DFT results

Formula; Symmetry; System; Theory; Remark; Result
ordered In₀.₂₅Ga₀.₂₅Al₀.₅P₀.₂₅As₀.₇₅; Amm2, no. 38; -; GW (G0W0 from PBE); -; computed electronic band gap 1.26 eV
GaInNAs (11-20); P3m1, no. 156; 3.7 Å film; PBE+D3(BJ); -; IP 5.21 eV
zirconium cobalt hydride (100); Cmcm, no. 63; 5.3 Å film; r2SCAN+rVV10; doubtful; workfunction 3.75 eV
Al4P3As; R3m; (11-20) surface, 9.8 Å film; PBE+D3(BJ); doubtful: it includes the strain energy of another functional's geometry; γ_surf 1.08 J/m^2